Computed values

Pnma Ca2Si(001) on Fm-3m TbN(100) was studied in r²SCAN+rVV10 with HSE06 band edges (remark: 4f levels left out), where its valence offset (film less substrate) equals 0.722 eV and its conduction offset (film less substrate) equals 0.669 eV.
Within r²SCAN+rVV10 with HSE06 band edges, a Th₃N₄(0001)/Mg₂Si(111) stack is found to have a valence offset (film less substrate) of -1.39 eV and a conduction offset (film less substrate) of 0.305 eV.
a Nd₂O₂S(011̄1)/CuGaS₂(101) stack was studied in r²SCAN+rVV10 with HSE06 band edges (remark: 4f levels left out), where its valence offset (film less substrate) equals -0.990 eV and its conduction offset (film less substrate) equals 0.718 eV.
a CaPtO₃(011)/CuGaS₂(110) stack, fit 2 was studied in r²SCAN+rVV10 with HSE06 band edges, where its valence offset (film less substrate) equals -0.510 eV and its conduction offset (film less substrate) equals 0.415 eV.
a Ca₃WO₆(101̄)/Si(100) stack, fit 3 was studied in r²SCAN+rVV10 with HSE06 band edges, where its valence offset (film less substrate) equals -3.44 eV and its conduction offset (film less substrate) equals 0.0641 eV.
an AlGaAs₂(100) [zincblende (110)]/Se(101̄0) stack was studied in r²SCAN+rVV10 with HSE06 band edges, where its valence offset (film less substrate) equals 0.456 eV and its conduction offset (film less substrate) equals 0.631 eV.
Within r²SCAN+rVV10 with HSE06 band edges, a Si₃Ge(112) [diamond structure (110)]/Dy₂O₃(110) stack (remark: 4f levels left out) is found to have a valence offset (film less substrate) of 3.56 eV and a conduction offset (film less substrate) of -1.11 eV.
Within r²SCAN+rVV10 with HSE06 band edges, a Sr₃V₂O₈(0001)/AlAs(110) stack is found to have a valence offset (film less substrate) of -2.66 eV and a conduction offset (film less substrate) of 0.592 eV.
a hexagonal MoTe₂(0001)/Rb₂PtS₂(011) stack was studied in r²SCAN+rVV10 with HSE06 band edges, where its valence offset (film less substrate) equals -0.495 eV and its conduction offset (film less substrate) equals -1.70 eV.
Within r²SCAN+rVV10 with HSE06 band edges, a KZnF₃(100)/GaAs(100) stack, fit 2 is found to have a valence offset (film less substrate) of -3.33 eV and a conduction offset (film less substrate) of 1.74 eV.
a Mg₂NF(001)/Ba₂NF(101̄4) stack was studied in r²SCAN+rVV10 with HSE06 band edges, where its valence offset (film less substrate) equals -0.522 eV and its conduction offset (film less substrate) equals 1.31 eV.
a SrTiO₃(110)/Pb₂ZrTiO₆(110) [perovskite (100)] stack was studied in r²SCAN+rVV10 with HSE06 band edges, where its valence offset (film less substrate) equals -1.72 eV.